Calculated properties

formula; symmetry; method; long-wavelength limit of the optical refractive index n∞; high-frequency dielectric constant ε∞; refractive index at a wavelength of 589 nm; long-wavelength birefringence; Δn at 589 nm; constringence
Ra2MnCl6; P21/c; r2SCAN+U+rVV10 shifted to the HSE06 gap; 1.76; 3.11; 1.79; 0.019; 0.020; 46
monoclinic Br3H3PbS; Cm; r2SCAN+rVV10 shifted to the HSE06 gap; 2.09; 4.37; 2.19; 0.068; 0.092; 16